Calculated properties

r2SCAN run on Ti2TaPt5 (P4/mmm) finished: heat of formation = -0.85 eV atom⁻¹
r²SCAN+rVV10 run on In4C3 (I-43d) finished: heat of formation = 0.95 eV atom⁻¹